Computed values

## gaseous Co(acac)⁻, quartet, anion of: (acetylacetonato)cobalt
ωB97X-D3(BJ) results
Hirshfeld charge on the Co atom: -0.45 e
Hirshfeld charge on the acetylacetonato ligand: -0.55 e
Hirshfeld spin population on the Co atom: 2.89
Hirshfeld spin population on the acetylacetonato ligand: 0.11

## gaseous CoH(CO)4⁻, doublet, rearranged, anion of: tetracarbonylhydridocobalt
ωB97X-D3(BJ) results
Hirshfeld charge on the Co atom: -0.12 e
Hirshfeld charge on the H atom: -0.01 e
Hirshfeld spin population on the Co atom: 0.78
Hirshfeld spin population on the H atom: 0.05

## gaseous Co(O2CH)⁺, quartet, cation of: (formato)cobalt
ωB97X-D3(BJ) results
Hirshfeld charge on the Co atom: 1.00 e
Hirshfeld charge on the formato ligand: 0.00 e
Hirshfeld spin population on the Co atom: 2.71
Hirshfeld spin population on the formato ligand: 0.29

## gaseous CoCp(C2H4)⁺, quartet, cation of: (cyclopentadienyl)(ethylene)cobalt
ωB97X-D3(BJ) results
Hirshfeld charge on the Co atom: 0.43 e
Hirshfeld charge on the cyclopentadienyl ligand: 0.24 e
Hirshfeld charge on the ethylene ligand: 0.33 e
Hirshfeld spin population on the Co atom: 2.53
Hirshfeld spin population on the cyclopentadienyl ligand: 0.42
Hirshfeld spin population on the ethylene ligand: 0.05

## gaseous CoFCl⁻, triplet, anion of: chlorofluorocobalt
ωB97X-D3(BJ) results
Hirshfeld charge on the Co atom: -0.10 e
Hirshfeld charge on the F atom: -0.44 e
Hirshfeld charge on the Cl atom: -0.46 e
Hirshfeld spin population on the Co atom: 1.92
Hirshfeld spin population on the F atom: 0.04
Hirshfeld spin population on the Cl atom: 0.04

## gaseous CoH2F⁺, quartet, rearranged, cation of: fluorodihydridocobalt
ωB97X-D3(BJ) results
Hirshfeld charge on the Co atom: 0.95 e
Hirshfeld charge on each H atom: 0.13 e
Hirshfeld charge on the F atom: -0.20 e
Hirshfeld spin population on the Co atom: 2.76
Hirshfeld spin population on each H atom: 0.01
Hirshfeld spin population on the F atom: 0.22

## gaseous Co(NMe2)⁺, quartet, cation of: (dimethylamido)cobalt
ωB97X-D3(BJ) results
Hirshfeld charge on the Co atom: 0.71 e
Hirshfeld charge on the dimethylamido ligand: 0.29 e
Hirshfeld spin population on the Co atom: 2.25
Hirshfeld spin population on the dimethylamido ligand: 0.75

## gaseous Co(EtCp)⁻, quartet, anion of: (ethylcyclopentadienyl)cobalt
ωB97X-D3(BJ) results
Hirshfeld charge on the Co atom: -0.37 e
Hirshfeld charge on the ethylcyclopentadienyl ligand: -0.63 e
Hirshfeld spin population on the Co atom: 2.77
Hirshfeld spin population on the ethylcyclopentadienyl ligand: 0.23

## gaseous Co(CO)(NO)(N2), name: carbonyl(dinitrogen)(nitrosyl)cobalt
ωB97X-D3(BJ) results
Hirshfeld charge on the Co atom: 0.12 e
Hirshfeld charge on the carbonyl ligand: -0.01 e
Hirshfeld charge on the nitrosyl ligand: -0.20 e
Hirshfeld charge on the dinitrogen ligand: 0.10 e

## gaseous Co(iPr-amd), name: (N,N'-diisopropylacetamidinato)cobalt
ωB97X-D3(BJ) results
Hirshfeld charge on the Co atom: 0.20 e
Hirshfeld charge on the N,N'-diisopropylacetamidinato ligand: -0.20 e
Hirshfeld spin population on the Co atom: 1.93
Hirshfeld spin population on the N,N'-diisopropylacetamidinato ligand: 0.07

## gaseous Co(SiCl3)(CO)⁻, doublet, anion of: carbonyl(trichlorosilyl)cobalt
ωB97X-D3(BJ) results
Hirshfeld charge on the Co atom: -0.15 e
Hirshfeld charge on the trichlorosilyl ligand: -0.57 e
Hirshfeld charge on the carbonyl ligand: -0.27 e
Hirshfeld spin population on the Co atom: 1.24
Hirshfeld spin population on the trichlorosilyl ligand: 0.00
Hirshfeld spin population on the carbonyl ligand: -0.24

## gaseous CoH(chd), name: (1,3-cyclohexadiene)hydridocobalt
ωB97X-D3(BJ) results
Hirshfeld charge on the Co atom: 0.13 e
Hirshfeld charge on the lone H on the central Co: -0.19 e
Hirshfeld charge on the 1,3-cyclohexadiene ligand: 0.06 e
Hirshfeld spin population on the Co atom: 2.11
Hirshfeld spin population on the lone H on the central Co: 0.01
Hirshfeld spin population on the 1,3-cyclohexadiene ligand: -0.11

## gaseous Co(acac), name: (acetylacetonato)cobalt
ωB97X-D3(BJ) results
Hirshfeld charge on the Co atom: 0.27 e
Hirshfeld charge on the acetylacetonato ligand: -0.27 e
Hirshfeld spin population on the Co atom: 1.95
Hirshfeld spin population on the acetylacetonato ligand: 0.06

## gaseous CoF⁺, quartet, cation of: cobalt monofluoride
ωB97X-D3(BJ) results
Hirshfeld charge on the Co atom: 1.18 e
Hirshfeld charge on the F atom: -0.18 e
Hirshfeld spin population on the Co atom: 2.75
Hirshfeld spin population on the F atom: 0.25

## gaseous CoMe(CO)3⁺, doublet, cation of: tricarbonyl(methyl)cobalt
ωB97X-D3(BJ) results
Hirshfeld charge on the Co atom: 0.28 e
Hirshfeld charge on the methyl ligand: 0.03 e
least positive Hirshfeld charge on one carbonyl ligand: 0.22 e
most positive Hirshfeld charge on one carbonyl ligand: 0.23 e
Hirshfeld spin population on the Co atom: 1.13
Hirshfeld spin population on the methyl ligand: -0.10

## gaseous CoBr(CO)2⁺, quartet, cation of: bromodicarbonylcobalt
ωB97X-D3(BJ) results
Hirshfeld charge on the Co atom: 0.48 e
Hirshfeld charge on the Br atom: -0.05 e
Hirshfeld charge on each carbonyl ligand: 0.28 e
Hirshfeld spin population on the Co atom: 2.60
Hirshfeld spin population on the Br atom: 0.31
Hirshfeld spin population on each carbonyl ligand: 0.05